{"compound": "Ru6ZrGe3Si3", "space_group": "P-6m2", "method": "DFT-PBEsol", "density [g/cm³]": 8.675, "mean distance to the nearest neighbour [Å]": 2.469, "lattice constant a [Å]": 5.332, "lattice constant c [Å]": 7.772, "mean distance from the Ru site to its 10 nearest neighbours [Å]": 2.610}
{"compound": "Fe3NiO6", "space_group": "Pc", "method": "DFT-r2SCAN", "magnetic moment [μB per atom]": 0.00}